Simulation summary

The (010) surface of Ca3Cu4 [Cmcm] was studied in r2SCAN meta-GGA, where its work function equals 2.40 eV. Within r2SCAN meta-GGA, a Nb$_6$Cu$_7$(20$\bar{2}$5) slab [R$\bar{3}$m] is found to have a work function of 4.20 eV. a Ce$_3$Ag$_4$Sn$_4$(114) slab [Immm] was studied in r2SCAN meta-GGA, where its work function equals 3.81 eV. Within r2SCAN meta-GGA, an YZr$_2$N$_3$(10$\bar{1}$) slab [C2/m] is found to have a work function of 1.78 eV.